Zn2AuInSe4 [I-42m]
functional: hybrid DFT (HSE06)
calculated band-gap energy: 0.9 eV

CdZnO₂ [I4̄2d, tetragonal], (1 1 0) facet
functional: DFT (r2SCAN)
specific surface energy: 1.0 J/m^2